DFT results

Q: What does RPBE-D3//r²SCAN+rVV10 give for CoCp2 adsorbed on α-quartz SiO2(0001) with 9.7 geminal silanols per nm² (coverage 0.70 per nm², intact) (remark: the same calculation in r2SCAN+rVV10 missed its lab check)?
A: The E_slab+ads − E_slab − E_ads,free is -0.41 eV.